Calculated properties

According to PET-OMat-S (machine-learned potential), CaPb2SnTe4 (P2/m) (+2.4% uniaxial strain along [001]) has a lowest zone-centre optic mode frequency (negative when imaginary) of -26.28 cm-1. According to r²SCAN, K2LiAlH6 (Fm-3m) (at 4.5 GPa) has a lowest zone-centre optic mode frequency (negative when imaginary) of 180.0 cm-1, a direction-averaged optical dielectric constant of 3.370, an orientationally averaged refractive index in the long-wavelength limit of 1.836 and a birefringence Δn (n_e − n_o) of 0.000. At the HSE03 level, RbCrF6 (R-3) (remark: doubtful) shows a lowest zone-centre optic mode frequency (negative when imaginary) of -169.0 cm-1. According to GGA-PBEsol, orthorhombic Co₄AlIn₂Ge (cobalt aluminum indium germanide) (No. 47) (+4.5% biaxial strain in (001), no Poisson relaxation) has a lowest zone-centre optic mode frequency (negative when imaginary) of 23.28 cm-1.